{"formula": "La-Ni-Cu compound La2Ni3Cu14", "sg": "R-3m, #166", "xc": "r2SCAN meta-GGA", "net spin moment [μB/atom]": 0.0}